When crystalline GaAs (F-43m) containing 6.25 S_As impurities per hundred As sites (1.4×10²¹ cm⁻³) (neutral dopants arranged periodically, fixed undoped r2SCAN cell, without spin-orbit interaction) is calculated with r²SCAN (remark: not checked against measurements), the number of conduction electrons per impurity atom is 1.
When hexagonal ZnO (P63mc) with In substituting for 6.25% of the Zn atoms (2.6×10²¹ cm⁻³) (neutral dopants arranged periodically, fixed undoped r2SCAN cell, without spin-orbit interaction) is calculated with r²SCAN (remark: not checked against measurements), the number of conduction electrons per impurity atom is 1.
We ran HSE06 on r2SCAN geometries on ZnO (P63mc) with Lu on 6.25% of the Zn sites (2.6×10²¹ cm⁻³) (periodic array of neutral dopants, at the undoped r2SCAN lattice, no spin-orbit coupling) (remark: not checked against measurements) and found that its number of conduction electrons per impurity atom is 1 and its calculated band gap E$_{g}$ of the undoped host is 2.514 eV.
When N-doped 3C-SiC (F-43m) with 3.12% of the C sites substituted (1.5×10²¹ cm⁻³) (neutral dopants arranged periodically, fixed undoped r2SCAN cell, without spin-orbit interaction) is calculated with LAK on r2SCAN geometries (remark: not checked against measurements), the number of conduction electrons per impurity atom is 1.
We ran r²SCAN on F-doped InGaZnO$_{4}$ (R3m, 2.78% of O sites substituted, 1.4×10²¹ cm⁻³) (crystal with Ga and Zn in separate layers, periodic array of neutral dopants, site beside 1 Ga and 3 Zn, at the undoped r2SCAN lattice, site symmetry m, no spin-orbit coupling) (remark: not checked against measurements; another form is close in energy, and other methods may prefer it) and found that its number of conduction electrons per impurity atom is 1.
When Ta-doped InGaZnO$_{4}$ (R3m, 11.1% of In sites substituted, 1.4×10²¹ cm⁻³) (non-SOC calculation, crystal with distinct Ga and Zn layers, ordered array of charge-neutral dopants, undoped lattice constants from r2SCAN) is calculated with HSE06 on r2SCAN geometries (remark: not checked against measurements; one dopant per cell can't show mixed charge states), the number of conduction electrons per impurity atom is 2.
We ran r²SCAN on InGaZnO4 (R3m) with Sb on 11.1% of the Zn sites (1.4×10²¹ cm⁻³) (crystal with Ga and Zn in separate layers, periodic array of neutral dopants, at the undoped r2SCAN lattice, no spin-orbit coupling) (remark: not checked against measurements; one dopant per cell can't show mixed charge states) and found that its number of conduction electrons per impurity atom is 1.
When 3C-SiC (F-43m) with P on 6.25% of the Si sites (3.0×10²¹ cm⁻³) (periodic array of neutral dopants, at the undoped r2SCAN lattice, no spin-orbit coupling) is calculated with TASK on r2SCAN geometries (remark: not checked against measurements), the number of conduction electrons per impurity atom is 1.